Within RPBE//r2SCAN+rVV10, the etch step (*Ge)(*GeH)GeCl2 + Cl(g) → Ge-Cl-Ge, with the radical bridging the two atoms whose bond has parted (Cl• breaking the Ge-Ge chain bond; once the site has reacted with 1 HCl) on Ge(110) terminated with one H per outermost Ge atom (surface unit cell of 1.36 nm²) (remark: not checked against measurements; other bonds change too; without the halogen atom's spin-orbit coupling) is found to have a reaction energy (from the separated reactants to the product) of -2.40 eV. The etch step *Ga + *NH2 + HF(g) + HF(g) → *Ga-F + HF(g) + NH3(g) (HF turning NH2 into NH3, with a second HF as the proton's relay) on GaN(10-10) surface with one NH2 on every surface Ga atom and one H on every surface N atom (0.99 nm² supercell) was studied in r2SCAN+rVV10 (remark: not checked against measurements), where its reaction energy (from the separated reactants to the separated products) equals -0.93 eV, its reaction energy (from the separated reactants to the adsorbed products, before desorption) equals -1.92 eV and its desorption energy of both gaseous products equals 0.98 eV. Within RPBE//r2SCAN+rVV10, the etch step H(g) → H (on the site's neighbour Si), with the surface's Ge-Si parted (the first reaction of H• near the Si-Si back bond of (*GeF)(*Si)2SiF) on fluorine-passivated Si0.5Ge0.5(100)-2×1 surface with a single F bonded to every dimer atom (near the site: one Si that starts bonded to Si at 2.35, Ge at 2.40, Ge at 2.40 and Ge at 2.40 Å, 1.22 nm² cell) (remark: not checked against measurements; one random arrangement of the alloy) is found to have a reaction energy (from the separated reactants to the product) of -1.15 eV. the surface reaction CH3CH2OH_ads → CH2CH2OH_ads + H_ads on Rh(111) with 9.9 × 10¹⁴ cm⁻² of preadsorbed F (1.01 nm² surface supercell) was studied in r2SCAN+rVV10//rev-vdW-DF2 (remark: not checked against measurements; the slab's lower magnetic state isn't used), where its reaction energy (each species adsorbed separately) equals 0.46 eV. the reaction Al(CH3)2Cl2* → Al(CH3)Cl2* + CH3* on Al-terminated NiAl(100) was studied in r2SCAN+rVV10//rev-vdW-DF2 (remark: this method puts whole depositions too far uphill), where its reaction energy (each species adsorbed separately) equals -1.01 eV. Within r2SCAN+rVV10//rev-vdW-DF2, SiBr3Cl_ad → SiBr3_ad + Cl_ad on the (010) facet of ScSi terminated by both Sc and Si (axis lengths c < a < b) (remark: not checked against measurements) is found to have a reaction energy (each species adsorbed separately) of -1.40 eV. Within r2SCAN+rVV10, the reaction Bi (second layer) + Si (top layer) → Bi (top layer) + Si (second layer) (direct exchange between the top two layers; the two bonded atoms swap places directly, with no adatom or vacancy to help) on biaxially strained (+1.5%) clean Si(001)-(2×1) (surface cell area 2.44 nm²) (remark: not checked against measurements; a bare dimer is flat rather than buckled in some state; on this stretched face a flat dimer may be lower) is found to have a reaction energy of -1.46 eV and a reaction energy (to the product, at the best site found) of -1.53 eV. Within optB88-vdW//rev-vdW-DF2, HCOOH* → HCOO* + H* on Mo(110) precovered with 4.5 N(CH3)2/nm² (1.12 nm² surface supercell) (remark: not checked against measurements; the layer rearranges into a higher form than its reference, and a lower one may exist; an adsorbed state may be short-lived) is found to have a reaction energy (each species adsorbed separately) of -1.11 eV.